Calculated properties

HfLaCaB$_{3}$N$_{6}$ [P$\bar{1}$, No. 2] was studied in r2SCAN+rVV10, where its theoretical energy band gap equals 2.83 eV.
Within HSE06, TiAgLa$_{2}$O$_{6}$ [P2$_{1}$/c, No. 14] is found to have a theoretical energy band gap of 1.43 eV.
Within r2SCAN+U, VAu$_{5}$O$_{4}$ [I$\bar{4}$m2, No. 119] is found to have a theoretical energy band gap of 0.00 eV.
NiSnSb2S6 [P21/c] was studied in r2SCAN+rVV10, where its theoretical energy band gap equals 0.88 eV.
IrMgKH$_{6}$ [P3m1, No. 156] was studied in HSE06, where its theoretical energy band gap equals 4.99 eV.
Within r2SCAN+rVV10, WIrSe$_{5}$ [P2$_{1}$/c, No. 14] is found to have a theoretical energy band gap of 0.43 eV.
Within r²SCAN, ZrIr2Pt [P4/mmm] is found to have a theoretical energy band gap of 0.00 eV.
Within HSE06, AgZn2(PO4)2 [P21/c] is found to have a theoretical energy band gap of 2.04 eV.
Within r²SCAN, InPtTb [P$\bar{6}$2m, No. 189] (remark: 4f levels left out) is found to have a theoretical energy band gap of 0.00 eV.
Within HSE06, AlCu$_{3}$O$_{6}$ [R3, No. 146] is found to have a theoretical energy band gap of 2.16 eV.
PmP2O6Br [P21] was studied in r2SCAN+rVV10 (remark: 4f levels left out), where its theoretical energy band gap equals 4.30 eV.
Within HSE06, ordered Cs$_{1.75}$K$_{0.25}$TlMnBr$_{3}$Cl$_{3}$ [C2, No. 5] is found to have a theoretical energy band gap of 0.92 eV.